| formula | system | functional | remark | nuclear quadrupole coupling constant C_Q of ¹⁷O [MHz] | asymmetry parameter η of the electric field gradient tensor |
|---|---|---|---|---|---|
| non-crystalline InGaZnO4 | O atom (bonded to 1 Ga and 3 Zn; 3.72 Å from the defect) at interstitial H (charge -1; as a hydroxyl; nearest metals Zn at 2.6 Å, Ga at 2.7 Å, In at 2.7 Å, Zn at 2.8 Å and Ga at 2.8 Å) | r2SCAN | such values missed their lab check; a learned potential made the glass; metals trap two of the electrons, and in HSE06 such forms are almost never as stable as charge +1 | -3.31 | 0.42 |